DFT results

amorphous InGaZnO4 (cooled at 270 K/ps), O atom (bonded to 3 In and 1 Ga; 2.74 Å from the defect) at an O vacancy holding one H (charge +1; as H on metal; the missing O was bonded to 2 In and 1 Ga; nearest metals Ga at 1.9 Å, In at 2.1 Å, In at 2.5 Å, Ga at 3.5 Å and In at 3.5 Å) by LAK on r²SCAN geometries (remark: such values missed their lab check; a learned potential made the glass) -> quadrupole coupling C_Q of ¹⁷O 2.85 MHz